DFT results

Compound; Space group; Case; Method; Remark; Result
Cu3AsSe4; I-42m; -; r2SCAN; -; "percentage change in lattice constant a for a volume change of 1% 0.33; relative change in cell parameter c (%) for a relative volume change of 1% 0.34"
Bi2Se3; C2/m; -; HSE06+SOC; -; "electrical conductivity per relaxation time σ/τ of the undoped material in its most conductive direction at room temperature 4.6e-05 ×10¹⁸ per Ω m s; electrical conductivity per relaxation time σ/τ of the undoped material in its most conductive direction at 600 K 0.031 ×10¹⁸ per Ω m s; electrical conductivity per relaxation time σ/τ of the undoped material in its most conductive direction at 900 K 0.36 ×10¹⁸ per Ω m s; undoped electrical conductivity over relaxation time along the second principal axis at room temperature 4.3e-05 ×10¹⁸ per Ω m s; undoped electrical conductivity over relaxation time along the second principal axis at 600 K 0.031 ×10¹⁸ per Ω m s; undoped electrical conductivity over relaxation time along the second principal axis at 900 K 0.35 ×10¹⁸ per Ω m s"
Lu2MgGe2; P4/mbm; positive charge carriers (holes); HSE06+SOC; -; "thermopower at room temperature for a doping level of 1e+18 cm⁻³ 3 μV K⁻¹; thermopower at room temperature for a doping level of 1e+19 cm⁻³ 3 μV K⁻¹; thermopower at room temperature for a doping level of 1e+20 cm⁻³ 3 μV K⁻¹; thermopower at room temperature for a doping level of 1e+21 cm⁻³ 2 μV K⁻¹"
SmCdGa; P-62m; positive charge carriers (holes); r²SCAN+SOC; The undoped crystal's own electrons and holes change the coefficient by 10 μV/K or more up to 10²⁰ per cm³ at 300 K, up to 10²¹ at 600 K and up to 10²¹ at 900 K, and the second set's often at heavier doping and lower temperature too. Those values, of which some even have their sign reversed, hang on the overlap, and on giving electrons and holes the same relaxation time. r2SCAN can close a real gap. In the DFT code and without spin-orbit coupling, HSE06 gives these bands no gap; "thermopower at 600 K for a doping level of 1e+18 cm⁻³ -26 μV K⁻¹; thermopower at 600 K for a doping level of 1e+19 cm⁻³ -26 μV K⁻¹; thermopower at 600 K for a doping level of 1e+20 cm⁻³ -24 μV K⁻¹; thermopower at 600 K for a doping level of 1e+21 cm⁻³ 40 μV K⁻¹"
Tb3Cu3Sb4; I-43d; temperature: 300 K; r2SCAN; -; "lattice heat conductivity 2.2 W/m-K; κL (isotopically pure) 2.2 W/m-K; lattice thermal conductivity κL for 100 nm grains 1.5 W/m-K; lattice thermal diffusivity 1.2 mm²/s; volumetric specific heat at constant volume 1.83 MJ/(m³ K); heat-capacity-weighted anharmonic linewidth-to-frequency ratio in percent 1.2"
MnCr2S4; C2/m; at 600 K; r2SCAN; -; "median speed of heat-carrying phonons along the lowest-κ direction 2.2 km/s; median heat-carrier lifetime in the least thermally conductive direction 5.2 ps"
RbAu(SeO4)2; C2/m; -; r²SCAN+SOC; The holes are so heavy that they may hop rather than move in bands, which the calculation assumes; intrinsic Seebeck coefficient at 900 K with DOS scattering -908 μV K⁻¹
Cu2CdSnTe3S; Cm; -; r²SCAN+SOC; The undoped crystal's own electrons and holes change the coefficient by 10 μV/K or more up to 10¹⁸ per cm³ at 300 K, up to 10¹⁹ at 600 K and up to 10²⁰ at 900 K, and the second set's often at heavier doping and lower temperature too. Those values, of which some even have their sign reversed, hang on the gap, and on giving electrons and holes the same relaxation time. r2SCAN usually makes a gap too narrow. HSE06 gives these bands a gap of 0.62 eV; "S (undoped, highest-σ direction, 300 K) -34 μV K⁻¹; S (undoped, highest-σ direction, 600 K) -48 μV K⁻¹; S (undoped, highest-σ direction, 900 K) -41 μV K⁻¹; undoped Seebeck coefficient along the second-best conducting direction at room temperature -123 μV K⁻¹; undoped Seebeck coefficient along the second-best conducting direction at 600 K -69 μV K⁻¹; undoped Seebeck coefficient along the second-best conducting direction at 900 K -44 μV K⁻¹"
La2Pd6Zn; P-3m1; -; r2SCAN; -; "a-axis plasma energy 3.1 eV; ωp (E ∥ c) 4.9 eV"
Sr2Zn3O5; Immm; positive charge carriers (holes); HSE06+SOC; -; "thermopower at 900 K for a doping level of 1e+18 cm⁻³ 730 μV K⁻¹; thermopower at 900 K for a doping level of 1e+19 cm⁻³ 531 μV K⁻¹; thermopower at 900 K for a doping level of 1e+20 cm⁻³ 333 μV K⁻¹; thermopower at 900 K for a doping level of 1e+21 cm⁻³ 138 μV K⁻¹"
ZnMo2O7; P21; -; r2SCAN; -; static k value 7
Mg2Cd2Te3Se; C2; positive charge carriers (holes); r²SCAN+SOC; -; "thermopower at room temperature for a doping level of 1e+18 cm⁻³ 490 μV K⁻¹; thermopower at room temperature for a doping level of 1e+19 cm⁻³ 300 μV K⁻¹; thermopower at room temperature for a doping level of 1e+20 cm⁻³ 146 μV K⁻¹; thermopower at room temperature for a doping level of 1e+21 cm⁻³ 48 μV K⁻¹"